{"compound": "MgZn₂O₃", "space_group": "C2/m, no. 12", "system": "-0.75% (001) biaxial strain", "method": "rigid-ion Morse (force field)", "V/N [Å³/atom]": 9}